| crystal | symmetry | system | method | volume per atom [A^3/atom] |
|---|---|---|---|---|
| NbAu$_{4}$ | I4/m | uniaxial strain ε = -0.8% along [001] | TM | 17 |